Computed values

## Pt2SnSb3 in Pm, Pb substituting for Sb (site 3 of 3), 4.17% Pb
r²SCAN results
N(E) within ~0.4 eV of EF: 0.267 states/eV per atom

## tetragonal La4PtZn3 in P4/mmm
r²SCAN results
N(E) within ~0.4 eV of EF: 0.831 states/eV per atom

## tetragonal Mg4La5Al in P4/mmm
HSE03 results
N(E) within ~0.4 eV of EF: 0.859 states/eV per atom

## tetragonal Ba2MgAu4Si3 in P-4m2
PBEsol results
N(E) within ~0.4 eV of EF: 0.420 states/eV per atom

## trigonal Zr6CuGa2 in P31m, Sn incorporated on the Ga sublattice (Sn_Ga), on 1 of 12 sublattice sites
optB86b-vdW results
N(E) within ~0.4 eV of EF: 1.147 states/eV per atom

## HfNb2CN2 in I4mm
HSE06 results
N(E) within ~0.4 eV of EF: 0.221 states/eV per atom

## cubic In7Al in Fm-3m, Tl incorporated on the In sublattice (Tl_In) (next to 12 In), on 1 of 28 sublattice sites
BLYP results
remark: doubtful
N(E) within ~0.4 eV of EF: 0.583 states/eV per atom

## rhombohedral La8AsSe4S3 in R-3m
r²SCAN+D3(BJ) results
N(E) within ~0.4 eV of EF: 0.493 states/eV per atom

## L12 CrPt3 in Pm-3m, Mg incorporated on the Cr sublattice (Mg_Cr), on 1 of 8 sublattice sites
N12 results
N(E) within ~0.4 eV of EF: 1.140 states/eV per atom
spin polarisation in the vicinity of the Fermi level: 53.16 %
net μ_spin per cell: 17.8 μ_B
maximum site-projected spin moment: 2.575 μ_B

## TiTaAlC in P-6m2, V substituting for Ti, 1 in 8
r²SCAN+rVV10 results
N(E) within ~0.4 eV of EF: 0.334 states/eV per atom

## hexagonal YNiP in P63/mmc
N12 results
N(E) within ~0.4 eV of EF: 0.489 states/eV per atom

## monoclinic NbTi5C6 in P2/m, neutral C vacancy (V_C) (site 1 of 4), calculated in a cell of 24 atoms
HISS results
N(E) within ~0.4 eV of EF: 0.200 states/eV per atom

## monoclinic InGa5N5As in Cm, neutral Cu in an interstitial position (Cu_i), calculated in a cell of 36 atoms
r²SCAN+D3(BJ)-ATM results
N(E) within ~0.4 eV of EF: 0.083 states/eV per atom

## Hf3Ta2Ga3 in P-31m, neutral Ga vacancy, 48-atom cell
r²SCAN results
N(E) within ~0.4 eV of EF: 0.536 states/eV per atom

## hexagonal Ti2PSb in P63/mmc
PBEsol results
N(E) within ~0.4 eV of EF: 0.454 states/eV per atom

## rhombohedral Y4Pd12PS15 in R32
optB88-vdW results
N(E) within ~0.4 eV of EF: 0.271 states/eV per atom

## rhombohedral Pt5Pd3 in R-3m
SOGGA results
N(E) within ~0.4 eV of EF: 1.585 states/eV per atom

## tetragonal NbVAl6 in P4/mmm, neutral Al vacancy (Vac_Al) (next to 8 Al and 4 V), calculated in a cell of 32 atoms
r²SCAN results
N(E) within ~0.4 eV of EF: 0.381 states/eV per atom

## tetragonal Nb5Mo4Al in P4/mmm
r²SCAN results
N(E) within ~0.4 eV of EF: 0.627 states/eV per atom

## monoclinic InCoTiS3 in P21/m, neutral antisite In on the Co sublattice (In_Co), calculated in a cell of 36 atoms
HSE06 results
remark: doubtful: the average over energy may be far from the value at the Fermi level itself, and can even change the other way
N(E) within ~0.4 eV of EF: 0.049 states/eV per atom
spin polarisation in the vicinity of the Fermi level: -77.74 %

## tetragonal Ag6InSb in P4/mmm, neutral Sb vacancy (V_Sb), calculated in a cell of 32 atoms
r²SCAN results
N(E) within ~0.4 eV of EF: 0.264 states/eV per atom

## monoclinic ZrTiSe4 in P2/m, Sb incorporated on the Ti sublattice (Sb_Ti), on 1 of 4 sublattice sites
HSE06+D3(BJ) results
N(E) within ~0.4 eV of EF: 0.198 states/eV per atom

## Y3RuGa3Ge2 in P31m, neutral Ge-on-Ga antisite, 27-atom cell
PBEsol results
N(E) within ~0.4 eV of EF: 0.344 states/eV per atom

## trigonal MnCo3Ga2 in P-3m1, neutral Co vacancy (V_Co) (next to 5 Ga and 3 Mn), calculated in a cell of 36 atoms
PBEsol results
N(E) within ~0.4 eV of EF: 0.708 states/eV per atom
spin polarisation in the vicinity of the Fermi level: 34.55 %
net μ_spin per cell: 24.76 μ_B
maximum site-projected spin moment: 2.864 μ_B